DFT results

| formula | case | method | remark | Bader atomic charge Q(He) [e] | largest single-atom displacement of the glass network [Å] | glass-network distortion energy ΔE_dist [eV] |
|---|---|---|---|---|---|---|
| glassy GeSe2 | one He atom, at the transition state in the bottleneck of one simulation cell, centered 2.58 Å from the nearest atom of the unperturbed glass, shortest contact He···Se 2.72 Å | r²SCAN+rVV10 | a learned potential made the glass | -0.04 | 0.28 | 0.07 |